According to harmonic transition-state theory on rev-vdW-DF2, the reaction MoO2Cl* → MoO2* + Cl* on Mo(111) (remark: this method missed its lab check on barriers) has a log10 of the forward rate constant in s⁻¹ (200 °C) of 10.3, a log10 of the forward rate constant in s⁻¹ (300 °C) of 10.8, a log10 of the forward rate constant in s⁻¹ (400 °C) of 11.1 and a log10 of the backward rate constant in s⁻¹ (300 °C, per site at unit coverages) of 9.5.